{"compound": "Mo2Nb2O11", "space_group": "Cm", "method": "r2SCAN meta-GGA", "shear modulus [GPa]": 56, "Young's modulus [GPa]": 148}
{"compound": "Ru3TiO8", "space_group": "Immm", "method": "r2SCAN meta-GGA", "shear modulus [GPa]": 102, "Young's modulus [GPa]": 269}
{"compound": "NbLi4O5", "space_group": "P1", "method": "r2SCAN meta-GGA", "shear modulus [GPa]": 48, "Young's modulus [GPa]": 121}
{"compound": "PbZnO4H2", "space_group": "P21/c", "method": "r2SCAN+rVV10", "shear modulus [GPa]": 60, "Young's modulus [GPa]": 156}
{"compound": "Cr2C", "space_group": "P-3m1", "system": "no spin", "method": "r2SCAN meta-GGA", "shear modulus [GPa]": 162, "Young's modulus [GPa]": 405}
{"compound": "V3LiO4", "space_group": "P4122", "method": "r2SCAN+U", "shear modulus [GPa]": 99, "Young's modulus [GPa]": 247}
{"compound": "Fe3B2O6", "space_group": "Pnnm", "method": "r2SCAN+U", "shear modulus [GPa]": 54, "Young's modulus [GPa]": 144}
{"compound": "Cu2OF2", "space_group": "Fddd", "method": "r2SCAN+U+rVV10", "shear modulus [GPa]": 16, "Young's modulus [GPa]": 42}
{"compound": "ordered GaTe0.5Se0.5", "space_group": "Cm", "method": "r2SCAN+rVV10", "shear modulus [GPa]": 17, "Young's modulus [GPa]": 42}
{"compound": "V2TiO4", "space_group": "P63mc", "method": "r2SCAN+U", "shear modulus [GPa]": 61, "Young's modulus [GPa]": 162}
{"compound": "NiAcO3", "space_group": "Pm-3m", "method": "r2SCAN+U", "shear modulus [GPa]": 108, "Young's modulus [GPa]": 270}
{"compound": "SnSc2O2", "space_group": "I4/mmm", "method": "r2SCAN meta-GGA", "shear modulus [GPa]": 32, "Young's modulus [GPa]": 84}